DFT results

SnSi5C6 (Cm), neutral C vacancy (site 3 of 6), 36-atom cell, from the pure elements; DFT-PBEsol; formation energy: 4.06 eV
Ge₂SbScTe₅ (P3m1, #156), neutral tellurium monovacancy (next to 6 Ge), vs. pure elements, 36 atoms/cell; SevenNet-l3i5 (machine-learned potential) (remark: doubtful: it includes the strain energy of another functional's geometry); formation energy: 1.89 eV
SnGeO4 (Pmn21), neutral Ge vacancy, 24-atom cell, from the pure elements; PET-OMat-S (machine-learned potential); formation energy: 10.79 eV
Pb2SSe (R-3m), neutral H interstitial, under +1.5% of biaxial strain in the (0001) plane ({111} on the underlying cubic axes), 28-atom cell, from the pure elements; PW91 (remark: doubtful: it includes the strain energy of another functional's geometry); formation energy: 0.92 eV
In5Ga3Se5S3 (P1), neutral Se vacancy (site 4 of 5), 32-atom cell, from the pure elements; PET-OMat-S+D3(BJ) (machine-learned potential); formation energy: 2.58 eV
AlAs₃Ga₅P₃ (Pm, #6), neutral fluorine interstitial, vs. pure elements, 24 atoms/cell; rSCAN (remark: doubtful: it includes the strain energy of another functional's geometry); formation energy: -2.03 eV
NiPtSi₂ (Pmc2₁, #26), neutral nickel monovacancy, vs. pure elements, 32 atoms/cell; r²SCAN+rVV10; formation energy: 1.91 eV
TaMoSe2Te2 (P3m1), neutral H interstitial, 24-atom cell, from the pure elements; PET-OMat-S (machine-learned potential) (remark: doubtful: it includes the strain energy of another functional's geometry); formation energy: -0.62 eV
Sn4SSe7 (Pm), neutral S-on-Se antisite (site 2 of 7), 24-atom cell, from the pure elements; optB88-vdW (remark: doubtful: it includes the strain energy of another functional's geometry); formation energy: -0.32 eV
Cd3S2Se (P31m), neutral Se vacancy, 36-atom cell, from the pure elements; LAK (remark: doubtful: it includes the strain energy of another functional's geometry); formation energy: 2.23 eV
AlGaInSb₃ (P3m1, #156), neutral aluminum-on-gallium antisite defect, vs. pure elements, 24 atoms/cell; DFT-PBEsol; formation energy: 0.01 eV
Ge₃SiSn₂ (P3m1, #156), neutral tin monovacancy (site 2 of 4), vs. pure elements, 36 atoms/cell; PET-OMat-S (machine-learned potential); formation energy: 1.49 eV
4H-silicon carbide (P6₃mc, #186), neutral carbon monovacancy (site 1 of 2), 32-atom simulation cell, Si-rich chemical potentials; PET-MAD-S 1.6 (machine-learned potential); formation energy: 3.84 eV
Ga₂InN₃ (P3m1, #156), neutral indium-on-gallium antisite defect (site 4 of 4), vs. pure elements, 36 atoms/cell; SevenNet-0 (machine-learned potential); formation energy: 1.07 eV
Ge3C (P3m1), neutral C vacancy, 36-atom cell, Ge-rich; TPSS (remark: doubtful: it includes the strain energy of another functional's geometry); formation energy: -0.80 eV
C₂GeSi₆Sn₃ (P3, #143), neutral silicon-on-carbon antisite defect (site 1 of 2), vs. pure elements, 36 atoms/cell; DFT-PBEsol; formation energy: 0.20 eV
Ge7Si (Cmm2), neutral O interstitial, 32-atom cell, Ge-rich; DFT-PBE (remark: doubtful: it includes the strain energy of another functional's geometry); formation energy: -1.91 eV
Ge₂SeSnTe₂ (P3m1, #156), neutral tellurium self-interstitial, vs. pure elements, 24 atoms/cell; AM05; formation energy: 2.47 eV
WMoSe4 (P-6m2), neutral Cu interstitial, 24-atom cell, from the pure elements; DFT (LDA) (remark: doubtful: it includes the strain energy of another functional's geometry); formation energy: 2.25 eV
Ga₃InS₄ (P3m1, #156), neutral gallium monovacancy (site 2 of 3), vs. pure elements, 32 atoms/cell; PBE+D4 (remark: doubtful: it includes the strain energy of another functional's geometry); formation energy: 3.48 eV
GaBAs2 (R3m), neutral As-on-Ga antisite, 28-atom cell, from the pure elements; MACE-MPA-0 (machine-learned potential); formation energy: 0.96 eV
sodium yttrium sulfide (NaYS₂) (R-3m, #166), neutral sodium monovacancy, vs. pure elements, 28 atoms/cell; DFT (r2SCAN); formation energy: 4.01 eV
CNTaTi (P4/mmm, #123), neutral tantalum monovacancy, vs. pure elements, 32 atoms/cell; DFT (r2SCAN); formation energy: 2.26 eV
anticotunnite sodium sulfide, neutral sodium monovacancy (3-fold site), 24-atom simulation cell, S-rich chemical potentials; PBE+D3 (remark: doubtful: it includes the strain energy of another functional's geometry); formation energy: 1.11 eV